First-principles data

Substitutional aluminum on the boron site (Al<sub>B</sub>) in cubic boron arsenide (charge-neutral) was studied in DFT-PBEsol, where its d(Al–As) for the 4 closest As atoms equals 2.30 angstrom and its force constant k of the Al–As stretch (4 nearest As atoms) equals 12.1 eV/Å².